Pt4Cu3Sb [I4/mmm]
functional: r2SCAN
mean atomic volume: 14.5 Å^3/atom

C4H10CdCl4F6N2 [C2/c]
functional: r²SCAN+rVV10
conduction-band effective mass along c: 0.57 m0
electron effective mass along b: 0.59 m0
electron effective mass m* parallel to the reciprocal axis a*: 42 m0